Calculated properties

GGA-PBEsol predicts that In2CoAu3Sn3 (space group P3m1, trigonal) (remark: not the ground state) has an E_f of -0.02 eV per atom.